At the LDA level, TiVO$_4$ in Pc shows a density of electronic states g(E) within roughly 0.4 eV on either side of the Fermi level of 0.369 states/eV per atom, a spin polarization near the Fermi level of 76.21 % and a largest atomic spin magnetic moment of 0.896 Bohr magnetons.

At the vdW-DF-cx level, Ga substituting for Sn (site 1 of 2) in Ag11CuSn4 in Fmm2 (1 in 8) shows a density of electronic states g(E) within roughly 0.4 eV on either side of the Fermi level of 0.278 states/eV per atom.

According to AM05, In substituting for Sn in SnGeTe2 in Cm (1 in 9) (remark: doubtful: it includes the strain energy of another functional's geometry) has a ΔE$_{sub}$ of 0.12 eV.

At the PBE+D3(BJ) level, a sheet of BiSb$_3$Se$_4$Te$_2$ in Pm (1 monolayer) shows an ionization potential (IP) of 5.53 eV.

At the SevenNet-l3i5 (machine-learned potential) level, the point defect v$_\text{Ga}^{×}$ in In$_2$GaAlO$_6$ in R3 (vs. pure elements, 40 atoms/cell) shows a formation energy E$_f$ of 8.20 eV.

According to PBE, the (11-20) surface of TiNbCN in R3m (9.3 Å film) has a density of electronic states g(E) within roughly 0.2 eV on either side of the Fermi level of 0.373 states/eV per atom.

According to PBEsol, the point defect v$_\text{Ge}^{×}$ (site 4 of 4) in Ge$_2$SiN$_4$ in Pm (cell size N$_{atoms}$ = 28) (remark: doubtful) has a total spin moment m$_s$ of the cell of 4 Bohr magnetons.

At the PBE level, the (010) surface plane of K$_2$PbSiTe$_4$ in C2/m (d$_{slab}$ = 4.2 Å) shows an ionization potential (IP) of 4.76 eV.